Computed values

crystal, symmetry, case, functional, remark, result
4H-SiC, "P63mc, No. 186", "P_{C}-Be_{Si} complex, 4H polytype, charge -1, on the Si site with 4 C at 1.89 to 1.90 Å and the C site with 4 Si at 1.89 Å, atom: P with 1 Be at 2.05 Å and 3 Si at 2.14 Å, part of the defect", PBEsol ΔSCF on r2SCAN geometries, "such values missed their lab check, which had only other elements", P 2p core-level binding energy shift relative to substitutional P on the Si site in charge state +1 -4.22 eV
SiO2 on the (001) surface of Si0.5Ge0.5 constrained in plane to the silicon lattice, -, "Si atom (bonded to 2 Si at 2.33 to 2.34 Å and 1 Ge at 2.38 Å; 0.0 Å from the defect's centre; 0.7 Å into the Si0.5Ge0.5 from the interface) at a Si dangling bond (backed by two Si and one Ge, a model of the Pb1 centre) (charge -1; 0.7 Å into the Si0.5Ge0.5 from the interface) in a stack", PBEsol ΔSCF on HSE06 geometries, atoms' shifts narrowly missed their lab check; one small model of the interface; the alloy is an ordered stand-in; the frozen core made Si's shifts 12% too large in test molecules, Si 2p core-level shift relative to the mean binding energy inside defect-free Si0.5Ge0.5 -1.40 eV; initial-state part of ΔEB(Si 2p) w.r.t. the mean EB of interior sites in Si0.5Ge0.5 with the defect absent -1.53 eV; core-hole relaxation part of the Si 2p chemical shift with respect to the mean line inside the defect-free Si0.5Ge0.5 0.13 eV
InAl3As4, P-43m, "interstitial Li, an ordered alloy", HSE06, a lower state may be missing; this method missed its lab check, max. stable charge state q 1 e; lowest value of q among the stable charge states 0.00 e
amorphous-phase Y2Si2O7, -, "reaction Si-O + HF → Si-F + H-O of one molecule with one Si-O bond, a single typical 1.67 Å bond between the attacked Si (bound to 4 O) and the leaving O (bound to 2 Si, bond angle 123°)", PBE0-D3(BJ) on r2SCAN+rVV10 geometries, a learned potential made the glass; the highest of 2 saddles; the H passes by way of another atom; a higher saddle may lie on the way, calculated Eg(Γ) at the transition state 6.73 eV
clean Ta(110), -, "ordered monolayer of the sulfonic acid C10H5F17O3S (R-SO3H → RSO3* + ½ H2, R = 1H,1H,2H,2H-perfluorodecyl)", optB88-vdW on rev-vdW-DF2 geometries, "not checked against measurements; a small difference, which magnifies errors", reaction energy per additional molecule as coverage goes from 2.61 to 3.26 nm⁻² (negative if favourable) -4.4 eV; reaction energy per additional molecule as coverage goes from 3.26 to 3.72 nm⁻² (negative if favourable) -3.1 eV
rutile SnO2, -, "Co_{Sn}, charge -1, spin 2, about D2h symmetry, nucleus: Sn with 6 O at 2.04 to 2.09 Å, 3.15 Å from the atom with the most spin, mean of 2 alike", HSE06, the isotropic part lacks core polarization, Fermi contact term of the ¹¹⁹Sn hyperfine interaction 37.2 MHz; A_dip(¹¹⁹Sn) (A∥ = A_iso + 2A_dip) 0.54 MHz
wurtzite Zn0.67Mg0.33O(0001) sandwiched between short-circuited N-terminated MoN(0001) electrodes, -, "film thickness: 8 cation planes, alloy order: zigzag minority-cation chains, electrodes: NiAs-type MoN strained to the film, interfaces: abrupt, single domain", r2SCAN+rVV10, "not checked against measurements; an electrode reconstructed; carriers spilled into the film in r2SCAN+rVV10, so barriers and fields reflect a pinned band edge, not the interface", Pz(mid-film structure) − Pz(layered hexagonal) at zero field 80.3 μC/cm2; displacement field D in the middle of the film 79.3 μC/cm2
"scission of the Si-O bond of Si(CH2Cl)(CH3)2-OSiH3 by water in aqueous medium, with Si(CH2Cl)(CH3)2-OSiH3 a cluster model of a silylated oxide or low-k film", -, "3 additional explicit water molecules, pure water, associative mechanism", ωB97M-V/SMD//B3LYP-D4, this method missed its lab check, "free energy of the pre-reaction complex with respect to the isolated reactants at 25 °C 22.5 kJ mol⁻¹; free energy of the Si–O bond-forming transition state TS1 relative to the isolated reactants at 25 °C 125.1 kJ mol⁻¹; Gibbs free energy of the first intermediate (adduct) relative to the separated reactants at 25 °C 123.6 kJ mol⁻¹; Gibbs free energy of the second intermediate (adduct) relative to the separated reactants at 25 °C 132.7 kJ mol⁻¹; G_rel of TS3 (breaking Si···O bond, 2 H transfers, zero at separated reactants, 25 °C) 134.1 kJ mol⁻¹; relative free energy of the product complex (PC) at 25 °C, with the sum of the isolated reactants set to zero 32.7 kJ mol⁻¹"
amorphous In-Ga-Zn-O (In:Ga:Zn = 2:3:1), -, "O atom (bonded to 2 In and 2 Ga; 3.27 Å from the defect) at an O vacancy (charge 0; the missing O was bonded to 2 In and 2 Ga; nearest metals Ga at 1.6 Å, In at 1.8 Å, In at 2.5 Å, Ga at 2.8 Å and Zn at 2.9 Å)", HSE06 on r2SCAN geometries, such values missed their lab check; a learned potential made the glass, ¹⁷O quadrupolar coupling constant C_Q 3.18 MHz
bare (-111) surface of monoclinic ZrO2, -, "surface O atom (bonded to 2 Zr, and to Hf of the adsorbate; 0.1 Å above the adsorbate-free surface's top heavy atom) beside the adsorbed product of the step Hf(NMe2)3* → Hf(NMe2)2* + NMe2* (earlier: Hf(NMe2)4 dissociates at its bond to NMe2), at a coverage of 0.75/nm²", r2SCAN+rVV10, the product may have lower forms, length of the shortest oxygen–zirconium bond 2.10 Å; longest O–Zr bond 2.26 Å; O–Hf(ads) bond length 2.00 Å
Q³ α-cristobalite SiO2(101) surface (4.9 SiOH nm⁻²), -, "band of the Si-O stretch of OH bonded to Si (the lower in wavenumber of 2 such; one mode per cell) at the reacting site after the step O-SiMe3* + ZrCp(NMe2)3 → O-Zr(C5H5)(NMe2)2* + SiMe3(NMe2) (earlier: SiMe3(NMe2) binds at O-H and loses NMe2 as HNMe2), cell covering 1.6 square nanometres", r2SCAN+rVV10, such values missed their lab check in r2SCAN+rVV10; the product may have lower forms, harmonic wavenumber 907 cm-1; harmonic frequency with H replaced by D 906 cm-1
O vacancy holding one H in amorphous Sn-Zn oxide (Sn:Zn = 1:1), -, "defect charge 0, H bridging Zn and Sn at 1.71 and 2.12 Å respectively, H to nearest O 2.69 Å", r2SCAN, a learned potential made the glass, net Bader charge of H -0.41 e
amorphous In-Ga-O with In:Ga = 1:2, -, "In atom (neighbours O at 2.03, 2.06, 2.16, 2.22 and 2.25 Å; nearest metal Ga at 3.04 Å; 7.1 Å from the defect) at an O vacancy holding one H (charge 0; as H on metal; the missing O was bonded to 2 In and 2 Ga; nearest metals Ga at 1.7 Å, Ga at 2.3 Å, In at 2.4 Å, In at 2.6 Å and Ga at 3.6 Å)", LAK on r2SCAN geometries, a learned potential made the glass; it may ionize in a larger cell; this form is never the stable one in HSE06, s-orbital spin population in the atom's PAW sphere 0.004 electrons; p contribution to the atom's net spin in its projector augmented-wave (PAW) sphere 0.002 electrons; d-orbital spin population in the atom's PAW sphere 0.002 electrons
amorphous In-Zn-O with In:Zn = 1:2, -, "Zn atom (with a share of the trapped electrons; neighbours O at 1.94, 2.03 and 2.03 Å; nearest metal Zn at 2.47 Å; 1.72 Å from the defect) at an O vacancy (charge 0; the missing O was bonded to 5 Zn; nearest metals Zn at 1.7 Å, Zn at 1.8 Å, Zn at 2.0 Å, Zn at 2.1 Å and Zn at 2.5 Å)", r2SCAN, not checked against measurements; a learned potential made the glass; it may ionize in a larger cell; with the core hole its sign may differ, initial-state Zn 1s core-level binding energy shift relative to the Zn average in the defect-free film 0.66 eV; defect-induced initial-state shift in the Zn 1s binding energy of the same atom 0.38 eV
YF3(010) with one added YF3 unit, -, "reaction Y* + 3 F* + 2 Sn(acac)2(g) → YF(acac)2(g) + 2 SnF(acac)(g) at the added Y atom (originally bonded to 6 F), simulation cell with a 1.66 nm² cross-section parallel to the surface", HSE06-D3(BJ)//r2SCAN+rVV10, r2SCAN+rVV10 missed its lab check on which materials etch, total reaction energy per atom removed 1.60 eV
gaseous POCl3, -, name: phosphoryl chloride, G0W0@ωB97X-D3(BJ)//ωB97X-D3(BJ), -, "EB of occupied level 7 (numbered from the HOMO, degenerate levels grouped) 16.7 eV; EB of occupied level 8 (numbered from the HOMO, degenerate levels grouped) 19.9 eV"
"slab model of the tetragonal Hf0.5Zr0.5O2 (101) surface (P42/nmc, free-standing, 3 cation layers)", -, "Miller indices for a 3.6 × 3.6 × 5.2 Å cell, alternating Hf and Zr planes, relaxed in-plane lattice, areas of the as-cut cell, unpassivated", LDA on r2SCAN+rVV10 geometries, not checked against measurements, surface energy γ (mean of both faces) 1.07 J m-2
amorphous In-Ga oxide (In:Ga = 3:1), -, "O atom (bonded to 2 In and 1 Ga at 1.82 to 2.13 Å), defect-free, quenched sample 8", LAK on r2SCAN geometries, such values missed their lab check; a learned potential made the glass, ¹⁷O quadrupolar coupling constant C_Q 5.16 MHz
"Si0.5Ge0.5(100) passivated with OH on the Si end and H on the Ge end of every dimer, switching sides from one dimer to the next in the row", -, "Al atom (bonded to 3 Cl, and to O of the surface) of intact adsorbed AlCl3, at a coverage of 0.82/nm²", HSE06 ΔSCF on r2SCAN+rVV10 geometries, "its lab check passed, but had no case like this; one random arrangement of the alloy; its calibration, in a metal, may not carry over", "Al 2p3/2 core ionization energy (relative to the vacuum level of the surface with no adsorbate, calibrated using one experimental peak) 79.90 eV"
tetragonal InAlP2, "P-4m2, No. 115", C_{i}, r2SCAN, this charge state isn't settled, QTAIM charge of the C atom with the defect in the 0 charge state -2.15 e
solid In2(C4H7O3)2(Me)4 (C4H7O3 has SMILES COC(=O)C(C)[O-]), -, "molecular crystal, space group P21", rev-vdW-DF2, "this method missed its lab check on differences between like compounds; melting and decomposition are ignored; this method overstates metal-organics' vapor pressures, on average over tenfold; this functional's sublimation energies depend on the pseudopotentials", log10 of the 25 °C saturation vapor pressure in Pa -2.6; log10 of the 50 °C saturation vapor pressure in Pa -0.8; log10 of the 100 °C saturation vapor pressure in Pa 2.0; log10 of the 150 °C saturation vapor pressure in Pa 4.1; temperature for a sublimation pressure of 1 Torr 375 K
reaction of the F⁻ anion with Hf(OH)3–OHf(OH)3 (model compound for HfO2) that cleaves the Hf–O linkage in water, -, "pathway with the entering group first bound to the metal, at 1 M etchant with 2 more explicit waters", r2SCAN-D4/SMD//B3LYP-D4, "this method missed its lab check; includes the metal's uptake of water; the metal may hold too few waters; forms with a further bridge, which can be much lower, were left out", "free energy of the pre-reaction complex with respect to the isolated reactants at 25 °C -51.0 kJ mol⁻¹; free energy of the Hf–F bond-forming transition state TS1 relative to the isolated reactants at 25 °C -33.3 kJ mol⁻¹; relative free energy ΔG of IM1 at 25 °C (bond still intact, new ligand other than water at the metal centre, separated reactants taken as zero) -106.4 kJ mol⁻¹; Gibbs energy ΔG of transition state 2 (transfer of hydrogen) relative to the infinitely separated reactants at 25 °C -60.5 kJ mol⁻¹; relative Gibbs energy ΔG of INT2 (bond uncleaved, incoming non-water group bound to the metal, 25 °C, separated reactants as zero) -106.9 kJ mol⁻¹; G(TS3, Hf-O breaking + H transfer) − G(separated reactants) at 25 °C -58.1 kJ mol⁻¹"
aqueous cleavage of the Si-F bond of Si(OH)3-F by water (helped by F⁻), -, "microsolvated by 3 extra waters, 1 mol/L etchant, associative route", PBE0-D3(BJ)/SMD//B3LYP-D4, this method missed its lab check, "relative free energy of the product complex (PC) at 25 °C, with the sum of the isolated reactants set to zero -0.3 kJ mol⁻¹"
CoSi2, Fm-3m, "Cr migration by the vacancy mechanism, on Co's site, paired with a vacancy of Co, rich limits set by the pure elements or spontaneous vacancies, ignoring other compounds", RPBE on r2SCAN geometries, the same calculation in r2SCAN missed its lab check; an upper bound; diffusion in real samples may be far faster, Q with thermal equilibrium vacancies (Co-rich limit) 3.32 eV; Q with thermal equilibrium vacancies (Si-rich limit) 2.08 eV
decomposition of surface-bound CH3C(O)CHC(CH2)O to surface-bound CH3C(O)CHCCH2 and O on Si-terminated IrSi(011) (b < a < c) bearing an Si precoverage of 15.3 per nm², -, 1.57 nm² of surface per periodic cell, optB88-vdW//rev-vdW-DF2, "the same calculation in rev-vdW-DF2 missed its lab check on clean surfaces' barriers; the barrier may be too high, as the path starts above the reactants' lowest state; the surface itself rearranges; the layer is metastable", difference in gas-referenced transition-state energy between the covered and clean surfaces (covered − clean) -0.43 eV
fluorinated anatase TiO2(101) (10.3 F nm⁻²), -, "reaction Ti* + F* + SiH4(g) → TiH* + SiH3F(g) at a top Ti atom (originally bonded to 4 O and 2 F), simulation cell with a 1.16 nm² cross-section parallel to the surface", rev-vdW-DF2//r2SCAN+rVV10, not checked against measurements; a state may be metastable, reaction energy for uptake of the ligand 0.66 eV
hydrogen interstitial defect in amorphous In-Ga-Zn oxide of metal composition In:Ga:Zn = 1:1:2, -, independent structural model 6 with 162 atoms, HSE06 + transition-state theory with r2SCAN prefactors, "a learned potential made the glass; the activation energy is too high, to judge by measurements", log10 diffusion coefficient (cm²/s) of the defect with charge +1 at T = 100 °C -16.9; log10 diffusion coefficient (cm²/s) of the defect with charge +1 at T = 200 °C -13.7; log10 diffusion coefficient (cm²/s) of the defect with charge +1 at T = 300 °C -11.6; log10 diffusion coefficient (cm²/s) of the defect with charge +1 at T = 400 °C -10.2
a-SiO_x with x = 1.75 (simulation cell: Si40O70), -, "one HF molecule, at one cell's bottleneck, in a ring of 8 Si and 7 O atoms, centred 2.48 Å from the nearest atom of the undisturbed glass, closest contact H to O 1.66 Å", r2SCAN on r2SCAN+rVV10 geometries, not checked against measurements; the glass is a bond-switching model, "permeation activation energy EP (maximum along the most favorable pathway through the glass, measured from the free gas) -0.08 eV; activation energy for diffusion, from the most stable site to the top of the easiest path through the glass 0.31 eV"
"hydroxylated monoclinic HfO2(-111), with 2.3 terminal OH and 2.3 bridging OH per nm²", -, "band of the Ta-Cl stretch of Cl bonded to Hf and Ta (mixed with the Ta-Cl stretch of Cl bonded to Ta; one mode per cell) at the reacting site after the step O-H* + TaCl5 → O-TaCl4* + HCl, 1.3 nm² cell", PBEsol, "not checked against measurements; the product may have lower forms; less sure, as it couples to atoms that were held", IR band intensity per simulation cell (electric field along the surface normal) 3.8 km/mol
near-interface N dangling bond with two Si back-bonds at nitrided SiO2 on Si0.75Ge0.25(110) strained to the Si lattice constant, -, "0.3 Å into the amorphous SiO2 from interface 2, total charge 0, reaction: N-H + H′2 → N-H′ + HH′", r2SCAN + harmonic transition-state theory, one path at one site in one model; only H's modes are counted; no tunnelling; the same calculation in HSE06 missed its lab check, "KIE (kH/kD) of the forward reaction at 125 °C 3.0; KIE (kH/kD) of the forward reaction at 400 °C 2.4; kinetic isotope effect on the reverse rate constant, kH/kD, at 125 °C 3.0; kinetic isotope effect on the reverse rate constant, kH/kD, at 400 °C 2.4"
"Ge dangling bond, two Ge and one Si backbonds, near the SiO2/Si0.25Ge0.75(001) interface with relaxed Si0.25Ge0.75", -, "0.5 Å into the Si0.25Ge0.75 from interface 2, total charge 0, reaction: Ge• + H2O → Ge-OH + H", r2SCAN, "one path at one site in one model; the released atom ends up bonded, not free; an end point may not be fully relaxed; more than one step, with one saddle converged; not checked against measurements", Ea (forward) 1.82 eV
"aqueous cleavage of the Si-Ge bond of SiH2-Ge on an edge of a ten-atom cage cut from silicon and capped with H, as on a (100) face, with Si elsewhere (a cluster model of SiGe) by HF", -, "microsolvated by 3 extra waters, 1 mol/L etchant, associative route", LC-ωPBE-D3(BJ)/SMD//B3LYP-D4, "this method missed its lab check; rough, as its top isn't a saddle; ωB97M-V's barriers for Ge and SiGe are far above those from measured etch rates", "free energy of activation ΔG_act (25 °C, max. rise from reactants or any prior minimum) 121.9 kJ mol⁻¹; log10 of the per-bond transition state theory rate in s⁻¹ at 25 °C in 1 M etchant -8.6"